a free-standing (111) film of 5 cation layers cut from polar orthorhombic (Pca21) ZrO2, polar axis c, with 2 H2O taken up on each face and 1 × (H⁺ taken off on the positive face and H⁺ added on the negative face) per 46 Å² cell; r2SCAN+rVV10 (remark: not checked against measurements); mean distance from OH to its 2 neighboring cations at the surface with negative polarization charge: 2.21 angstrom; average Bader charge q_B of OH bridging 2 cations on the negatively polarised face: -0.70 e; average cation–H₂O bond length for 1-fold coordinated H₂O on the negative polar surface: 2.32 angstrom; mean net charge from Bader analysis of H₂O with 1 cation neighbour on the polarisation's negative face: 0.02 e
aqueous conversion of [Ni(C2H4O7P2)(H2O)4]²⁻ (octahedral, triplet, ligand bound by 2 phosphoryl O, protonated at alcohol O) to [Ni(C2H4O7P2)(H2O)3]²⁻ (square pyramidal, triplet, ligand bound by 2 phosphoryl O, protonated at alcohol O), balanced by liquid water; ligand, in any protonation state: 1-hydroxyethane-1,1-diphosphonate; ωB97M-V/SMD//B3LYP-D4 with no outer waters (remark: not checked against measurements); ΔG⦵ at 25 °C: 21.6 kJ/mol
I-elimination step cyclo[CH(SiI₂)CHCHCHCH]* → cyclo[CH(SiI)CHCHCHCH]* + I* on a CoSi(100) slab with Co/Si termination; rev-vdW-DF2; d(I–Si) at the transition state for the bond being cleaved: 4.19 angstrom; magnitude of the TS imaginary frequency with the slab atoms held fixed: 38 cm⁻¹; net Bader charge of the adsorbate at the transition state: -0.89 e; ZPE correction to the forward barrier: -0.01 eV
wurtzite ZnO alloyed with Mg at 66.7% of the cation sites, (0001) film at -3% biaxial strain, one quasi-random Mg32Zn16O48 cell, lowest unconstrained path found for polarization reversal in 48 formula units; HSE06 on r2SCAN+rVV10 geometries; calculated electronic band gap (at the transition state): 4.04 eV
second transition state in the aqueous cleavage of the Si-O bond of Si(OH)3-OSi(OH)3 (a cluster model of SiO2) by HF with acetic acid, 3 further explicit waters, etchant at 1 mol/L, its parts already together, associative path; at this point: H transfer; ωB97M-V/SMD//B3LYP-D4; Wiberg bond index of the Si–O bond to the leaving group: 0.39; IAO charge on the central Si atom: 1.92 e; IAO charge q(O) of the leaving atom: -0.92 e
Zr₅Ni₄Al [P4/m], r2SCAN structure; r2SCAN meta-GGA; ρ₀λ product along a (constant mean free path approximation): 26.8 ×10⁻¹⁶ Ω m²; product of bulk resistivity and electron mean free path for current along c, with constant mean free path: 13.7 ×10⁻¹⁶ Ω m²; ρλ (constant λ, from direction-averaged σ): 20.3 ×10⁻¹⁶ Ω m²
the reaction CH2CNCH2* → CH2CN* + CH2* on Cu(111); rev-vdW-DF2 (remark: this method missed its lab check); transition-state energy relative to the adsorbed reactant: 1.44 eV
C15 LaPt₂, r2SCAN structure; HSE06 hybrid DFT; ρ₀ × λ, isotropic constant electron mean free path: 27.3 ×10⁻¹⁶ Ω m²
otherwise H-terminated In₀.₂₅Ga₀.₇₅N(0001), reaction CH3* + H* → CH4(g) (recombinative desorption) at two neighbouring top atoms (Ga-CH3 and Ga-H), H on three top atoms in four, 1.11 nm² cell; transition-state theory on HSE06-D3(BJ)//r2SCAN+rVV10 (remark: r2SCAN+rVV10 missed its lab check on barriers; one random arrangement of the alloy); log10 of k in 1/s for the activated step at a temperature of 700 °C: 0.2; log10 of k in 1/s for the activated step at a temperature of 900 °C: 2.5; log10 of k in 1/s for the activated step at a temperature of 1100 °C: 4.1
SiBr₂Cl₂(a) → SiBr₂Cl(a) + Cl(a) on the Si-terminated (110) face of Mo₅Si₃; harmonic transition-state theory on RPBE//rev-vdW-DF2; log10 of the reverse rate coefficient in s⁻¹ per surface site at 300 °C, for unit coverages of the reacting species: -2.2; log10 of the reaction probability per gas-surface collision at 300 °C: -13.8
clean (101)-oriented anatase-type TiO₂ surface, surface O atom (bonded to Ti, and to Mo of the adsorbate; 0.3 Å above the adsorbate-free surface's top heavy atom) beside reacted MoF6 (split into F5Mo (on O and Ti) and F (on Ti)), coverage 0.86 per nm²; r2SCAN on r2SCAN+rVV10 geometries (remark: other products may be lower; less sure, as electrons probably drifted into a level that the hole pulls down); final-state Bader charge of O, including the core-hole charge: -0.62 e
GaAs (F-43m) with Be replacing 1.56% of the Ga atoms (3.4×10²⁰ cm⁻³), periodic array of neutral dopants, at the undoped r2SCAN lattice, no spin-orbit coupling; r2SCAN meta-GGA (remark: the same calculation in HSE06 missed its lab check); calculated Δ(E_C − E_V) on doping for the host-like band edges: 0.011 eV
the gas-phase dissociative ionization e⁻ + Fe(allyl)2 → Fe(allyl)⁺ + allyl + 2 e⁻; B2GP-PLYP-D3(BJ)//ωB97X-D3(BJ) (remark: not checked against measurements; a ground state's spin is unsure); 0 K thermochemical threshold energy: 9.93 eV
loss of one H atom from adsorbed CH₃C(CH₂)O to the Mo(110) surface, leaving CH₃C(CH)O* and H*; harmonic transition-state theory on rev-vdW-DF2 (remark: this method missed its lab check on barriers); lg(k_fwd/s⁻¹) at 200 °C: 9.6; lg(k_fwd/s⁻¹) at 300 °C: 10.2; lg(k_fwd/s⁻¹) at 400 °C: 10.7; log10 of the reverse rate coefficient in s⁻¹ per surface site at 300 °C, for unit coverages of the reacting species: 5.3
the gas-phase dissociative electron attachment e⁻ + CF3OCHF2 → CHF2O⁻ + CF3, parent molecule: difluoromethyl trifluoromethyl ether; ωB97M-V//ωB97X-D3(BJ) (remark: not checked against measurements); 0 K thermochemical threshold energy: 0.79 eV
Pca2_1 HfO₂ with 12.5 cat.% Al filling consecutive cation layers one by one along the a axis and compensating V_O on 3.12% of O sites, stress-free, Hf28Al4O62 cell; HSE06 hybrid DFT (remark: not checked against measurements; the polar phase is strongly distorted; uncertain, as one strain is very soft); Hill-averaged bulk modulus: 107 GPa; Hill average of the shear modulus, μ_H: 67 GPa
zircon (ZrSiO₄), Y substituting for Zr; DD-RSH-CAM (remark: a lower state may be missing; a charge may not be stable; the carriers may be the host's own; this method missed its lab check); donor level (+1/0) above E_v: 1.37 eV; donor level (+1/0) below E_c: 6.61 eV
CH₃NH(a) → CH₃N(a) + H(a) on the Al-terminated (110) face of Al₃Ta; optB88-vdW//rev-vdW-DF2 (remark: the same calculation in rev-vdW-DF2 missed its lab check); transition-state energy relative to the adsorbed reactant: 1.44 eV
CH₃C(CH₂)N(ads) on NiSi(111) with Ni/Si termination; RPBE//rev-vdW-DF2 (remark: the same calculation in rev-vdW-DF2 missed its lab check); formation energy E_f with respect to gaseous CH₄, NH₃ and H₂: 3.13 eV
P at the coincidence interface of Rh(111) with β-Si3N4(0001), one solute atom per 1.56 nm², matched at 25:3 surface cells, rotated by 30°, Si3N4 strained by 2% and 2%; r2SCAN meta-GGA (remark: not checked against measurements; an idealized interface, with no sites tried inside the Si3N4); E_seg at the most favorable segregation site, relative to a substitutional site in bulk Rh (negative if bound): -1.88 eV
bare Ru(0001) surface, band of the scissor of NH2 bonded to N and Ru (one mode per cell) at the reacting site after the step N2H4 → NHNH2* + H* (N2H4 dissociates at a bond to H), 1.0 nm² cell; rev-vdW-DF2 (remark: such values missed their lab check in r2SCAN+rVV10; the product may have lower forms); band position (harmonic approximation): 1542 cm⁻¹
Ta₆Zn₇ [R3̄m], r2SCAN structure; HSE06 hybrid DFT; G/A (ballistic) across (0001): 0.295 ×10¹⁵ S/m²; G/A (ballistic) across (101̄0): 0.183 ×10¹⁵ S/m²; G/A (ballistic) across (112̄0): 0.182 ×10¹⁵ S/m²; G/A (ballistic) across (101̄1): 0.187 ×10¹⁵ S/m²
amorphous WO3 with 4.1 OH per nm² (a model of tungsten's native oxide), reaction Ru(acac)2(CO)2 → Ru(acac)(CO)2* + acac* (Ru(acac)2(CO)2 = bis(acetylacetonato)dicarbonylruthenium), 1.46 nm² cell, gas at 10 Pa; transition-state theory on rev-vdW-DF2//r2SCAN+rVV10 (remark: this method missed its lab check on sticking probabilities; one patch of a glass that a learned potential made; with estimated vibrations); decadic logarithm of the rate coefficient in s⁻¹ for reaction out of the adsorbed state at 250 °C: -9.4
InGaZnO₄ (amorphous, low density, 5.24 g/cm³), O atom (neighbours Zn at 1.88 Å (which has 4 O), Zn at 2.01 Å (4 O), Zn at 2.09 Å (4 O), In at 2.20 Å (5 O)), defect-free, quenched sample 3, 1 eV broadening, energy scale calibrated to ZnO's measured peak; r2SCAN with a full core hole (remark: not checked against measurements; a learned potential made the glass); absorption cross-section at the only O K-edge peak: 1.08 Mb
a-In–Ga–Zn–O with cation ratio In:Ga:Zn = 1:4:1, Ga atom (bonded to 5 O at 1.83 to 2.18 Å), defect-free, quenched sample 1; LAK on r2SCAN geometries (remark: such values missed their lab check; a learned potential made the glass); C_Q(⁷¹Ga): -24.5 MHz
gas-phase dissociative electron attachment e⁻ + SeH(tBu) → SeH + tBu⁻; B2GP-PLYP-D3(BJ)//ωB97X-D3(BJ) (remark: not checked against measurements); 0 K thermochemical threshold energy: 2.63 eV
2×1-reconstructed Si(100) with both atoms of each dimer terminated by one Cl apiece, reaction GeH4 → GeH3* + H* (opening one of the surface's Si-Si bonds), 1.18 nm² cell, gas at 10 Pa; transition-state theory on rev-vdW-DF2//r2SCAN+rVV10 (remark: this method missed its lab check on sticking probabilities; an approximate top, which may be no true saddle; the product can fall back, so it assumes a further step that takes 1 s); log10 of the net turnover frequency in s⁻¹ at 150 °C, neglecting competing reactions: -20.4; log10 of the net turnover frequency in s⁻¹ at 250 °C, neglecting competing reactions: -16.4; log10 of the net turnover frequency in s⁻¹ at 350 °C, neglecting competing reactions: -15.4; log10 of the net turnover frequency in s⁻¹ at 450 °C, neglecting competing reactions: -14.8
bare α-quartz SiO2(0001), closed by siloxane bridges, etch step (*O)4Si + HF(g) + HF(g) → (*O)3SiF + *OH + HF(g) (HF breaking the Si-O back bond, with a second HF as the proton's relay), 1.44 nm² cell; rev-vdW-DF2//r2SCAN+rVV10 (remark: not checked against measurements); E_coads (both molecules before reaction, negative when bound): -0.62 eV; relative energy of the separated products (separated reactants = 0): -1.03 eV; relative energy of the adsorbed product state (separated reactants = 0): -0.69 eV
GaAs [F4̄3m], lithium interstitial at a coherent twin boundary (CTB) lying on (111), a rotation twin, charge +1; PBEsol on rescaled r2SCAN geometries (VASP) (remark: not checked against measurements; uncertain by about 0.005 eV from the potential step across the fault); minimum segregation energy over sites in the planar fault, for the side of the polar fault on which the defect has the lower energy, negative if bound to the fault: -0.044 eV
fluorinated β-Ga2O3(010), with 2.9 terminal F and 8.7 bridging F per nm², surface Ga atom (bonded to 3 O and F; 3.0 Å below the surface's top heavy atom; one of 4 alike); r2SCAN ΔSCF on r2SCAN+rVV10 geometries (remark: its lab check passed, but had no case like this; the surface is metastable, as it has a lower form); Ga 2p3/2 binding energy shift relative to the substrate peak: 0.35 eV; Ga 2p3/2 core-level shift excluding final-state screening, relative to the same line of the substrate: 0.22 eV; Ga 2p3/2 core-level shift from the substrate line (final-state part only): 0.13 eV
aqueous cleavage of the In-O bond of In(OH)2(H2O)-OSn(OH)3 (a cluster model of an oxide of In, Ga, Zn or Sn, such as IGZO or ITO) by F⁻, 3 further explicit waters, etchant at 1 mol/L, a path on which the metal first binds the new group; ωB97M-V/C-PCM//B3LYP-D4 (remark: this method missed its lab check; the metal has fewer neighbors than in many solids, so may react far more easily than its film; the metal may hold too few waters; ωB97M-V's barriers on metals are below measured ones; forms with a further bridge, which can be much lower, were left out); overall free-energy barrier ΔG‡ (25 °C, largest climb from the reactants or any earlier minimum): 35.0 kJ/mol; log₁₀(k_TST/s⁻¹) per bond (25 °C, [etchant] = 1 M): 6.7
a regular In-O bond near the interface of amorphous Al2O3 on amorphous In3GaZn2O8, 3.3 Å into the amorphous In3GaZn2O8 from interface 2, total charge 0, reaction: among the atoms of In-O + HF, a step that breaks Zn-O and O-H and forms Zn-O, Zn-O and O-H; r2SCAN meta-GGA (remark: one path at one site in one model; a more direct path may be much lower; not checked against measurements); apparent activation energy relative to the separated neutral site and gas-phase HF: 0.25 eV